- thiourea (CH4N2S) [Pnma, no. 62]: r²SCAN+rVV10 main component Vzz of the EFG tensor at C 3.15 ×10²¹ V/m², carbon electric field gradient (EFG) asymmetry parameter 0.29, main component Vzz of the EFG tensor at N -7.36 ×10²¹ V/m², nitrogen electric field gradient (EFG) asymmetry parameter 0.35, magnitude of CQ(N) 3.64 MHz, highest N NQR frequency 3.04 MHz
- YSc2RhAl3Si2 [Amm2, no. 38]: r²SCAN main component Vzz of the EFG tensor at Rh 2.35 ×10²¹ V/m², rhodium electric field gradient (EFG) asymmetry parameter 0.84, main component Vzz of the EFG tensor at Si -2.46 ×10²¹ V/m², silicon electric field gradient (EFG) asymmetry parameter 0.47
- Ba2Pt4CuSb3 [P-4m2, no. 115]: r²SCAN main component Vzz of the EFG tensor at Ba 1.60 ×10²¹ V/m², barium electric field gradient (EFG) asymmetry parameter 0.52, magnitude of CQ(Ba) 9.12 MHz, highest Ba NQR frequency 4.76 MHz, main component Vzz of the EFG tensor at Cu 2.13 ×10²¹ V/m², copper electric field gradient (EFG) asymmetry parameter 0.00
- AgCuS2 [Pmmm, no. 47]: r²SCAN main component Vzz of the EFG tensor at Ag 15.1 ×10²¹ V/m², silver electric field gradient (EFG) asymmetry parameter 0.10, main component Vzz of the EFG tensor at Cu 1.65 ×10²¹ V/m², copper electric field gradient (EFG) asymmetry parameter 0.69, magnitude of CQ(Cu) 8.80 MHz, highest Cu NQR frequency 4.74 MHz
- Rb2NaLi2ReO6 [C2/m, no. 12]: r²SCAN main component Vzz of the EFG tensor at Rb 6.57 ×10²¹ V/m², rubidium electric field gradient (EFG) asymmetry parameter 0.68, magnitude of CQ(Rb) 21.2 MHz, highest Rb NQR frequency 11.4 MHz, main component Vzz of the EFG tensor at Na -1.81 ×10²¹ V/m², sodium electric field gradient (EFG) asymmetry parameter 0.71
- ScMgIr4 [F-43m, no. 216]: r²SCAN main component Vzz of the EFG tensor at Sc 0.00 ×10²¹ V/m², main component Vzz of the EFG tensor at Mg 0.00 ×10²¹ V/m²
- Pd3PtCu3 [R-3, no. 148]: r²SCAN main component Vzz of the EFG tensor at Pd 0.55 ×10²¹ V/m², palladium electric field gradient (EFG) asymmetry parameter 0.44, magnitude of CQ(Pd) 8.74 MHz, highest Pd NQR frequency 2.53 MHz, main component Vzz of the EFG tensor at Cu 1.50 ×10²¹ V/m², copper electric field gradient (EFG) asymmetry parameter 0.43
- CaMnN2 [Pnma, no. 62]: r²SCAN main component Vzz of the EFG tensor at Ca -1.15 ×10²¹ V/m², calcium electric field gradient (EFG) asymmetry parameter 0.85, magnitude of CQ(Ca) 1.13 MHz, highest Ca NQR frequency 0.224 MHz, main component Vzz of the EFG tensor at Mn 3.72 ×10²¹ V/m², manganese electric field gradient (EFG) asymmetry parameter 0.83
- Bi(IO3)3 [P21/c, no. 14]: r²SCAN main component Vzz of the EFG tensor at Bi 8.09 ×10²¹ V/m², bismuth electric field gradient (EFG) asymmetry parameter 0.94, magnitude of CQ(Bi) 82.6 MHz, highest Bi NQR frequency 12.7 MHz
- ScHf2ZnN [P4/mmm]: r²SCAN main component Vzz of the EFG tensor at Sc -6.90 ×10²¹ V/m², scandium electric field gradient (EFG) asymmetry parameter 0.00, magnitude of CQ(Sc) 36.7 MHz, highest Sc NQR frequency 7.86 MHz, main component Vzz of the EFG tensor at Hf -42.3 ×10²¹ V/m², hafnium electric field gradient (EFG) asymmetry parameter 0.30
- Y2PdZn3Al4 [P-4m2]: r²SCAN main component Vzz of the EFG tensor at Y 3.09 ×10²¹ V/m², yttrium electric field gradient (EFG) asymmetry parameter 0.37, main component Vzz of the EFG tensor at Pd -4.13 ×10²¹ V/m², palladium electric field gradient (EFG) asymmetry parameter 0.00, magnitude of CQ(Pd) 65.9 MHz, highest Pd NQR frequency 19.8 MHz
- Ca3Ni2In3 [C2/m, no. 12]: r²SCAN main component Vzz of the EFG tensor at Ni 3.61 ×10²¹ V/m², nickel electric field gradient (EFG) asymmetry parameter 0.11, magnitude of CQ(Ni) 14.2 MHz, highest Ni NQR frequency 7.09 MHz
- Rb2AgSbS4 [P21/c]: r²SCAN+rVV10 main component Vzz of the EFG tensor at Ag 5.67 ×10²¹ V/m², silver electric field gradient (EFG) asymmetry parameter 0.23, main component Vzz of the EFG tensor at Sb 3.28 ×10²¹ V/m², antimony electric field gradient (EFG) asymmetry parameter 0.70, magnitude of CQ(Sb) 43.1 MHz, highest Sb NQR frequency 12.0 MHz
- MoGaB [Cmcm, no. 63]: r²SCAN main component Vzz of the EFG tensor at Mo 2.41 ×10²¹ V/m², molybdenum electric field gradient (EFG) asymmetry parameter 0.52, magnitude of CQ(Mo) 1.28 MHz, highest Mo NQR frequency 0.367 MHz, main component Vzz of the EFG tensor at Ga -3.98 ×10²¹ V/m², gallium electric field gradient (EFG) asymmetry parameter 0.49
- Li2ZnS2 [P3m1, no. 156]: r²SCAN main component Vzz of the EFG tensor at Zn -1.24 ×10²¹ V/m², zinc electric field gradient (EFG) asymmetry parameter 0.00, magnitude of CQ(Zn) 3.66 MHz, highest Zn NQR frequency 1.10 MHz
- Sr2Ni3CuGe4 [P-4m2, no. 115]: r²SCAN main component Vzz of the EFG tensor at Sr 1.67 ×10²¹ V/m², strontium electric field gradient (EFG) asymmetry parameter 0.34, magnitude of CQ(Sr) 12.3 MHz, highest Sr NQR frequency 2.03 MHz, main component Vzz of the EFG tensor at Cu 1.72 ×10²¹ V/m², copper electric field gradient (EFG) asymmetry parameter 0.00